## SiO2(101) (α-cristobalite, 4.9 surface Cl/nm²), MoCl5 adsorbed, 1.63 nm² surface unit cell
transition-state theory on HSE06-D3(BJ)//r2SCAN+rVV10 results
remark: not checked against measurements
log10 of the rate constant of molecular desorption in s⁻¹ (150 °C): 11.8
log10 of the rate constant of molecular desorption in s⁻¹ (250 °C): 12.8

## clean TiN(100) surface, dicarbonyl(cyclopentadienyl)(ethyl)ruthenium adsorbed on a full inhibitor layer of aniline (bound by aniline → C6H6N* + ½ H2; 4.5 per nm²), less one molecule per cell,, 1.78 nm² surface unit cell
transition-state theory on rev-vdW-DF2//r2SCAN+rVV10 results
remark: not checked against measurements; with estimated vibrations
log10 of the rate constant of molecular desorption in s⁻¹ (150 °C): 11.8

## clean W(110), methoxo(methyl)bis(methylcyclopentadienyl)hafnium adsorbed on a full inhibitor layer of butanethiol (bound by BuSH → C4H9S* + ½ H2; 6.1 per nm²), 1.48 nm² surface unit cell
transition-state theory on optB88-vdW//r2SCAN+rVV10 results
remark: not checked against measurements; with estimated vibrations
log10 of the rate constant of molecular desorption in s⁻¹ (150 °C): 11.0
log10 of the rate constant of molecular desorption in s⁻¹ (250 °C): 12.5